Computed values

- Y4BiTe3 (Cmmm): SOGGA11 E_f -1.60 eV/atom